First-principles data

Formula & Symmetry & Case & Functional & Result \\
\hline
wurtzite AlN & P63mc & Os on Al's site, charge 0, spin 1/2, about Cs symmetry & PBEsol on HSE06 geometries & N↑ − N↓ summed over all Al atoms 0.12 electrons; N↑ − N↓ summed over all N atoms 0.31 electrons; N↑ − N↓ summed over all Os atoms 0.57 electrons \\
alpha-Al2O3 & R-3c & C on O's site next to Ga on Al's site, charge -1, spin 1/2, about C1 symmetry & PBEsol on HSE06 geometries & N↑ − N↓ summed over all Al atoms 0.09 electrons; N↑ − N↓ summed over all C atoms 0.70 electrons; N↑ − N↓ summed over all Ga atoms 0.02 electrons; N↑ − N↓ summed over all O atoms 0.19 electrons \\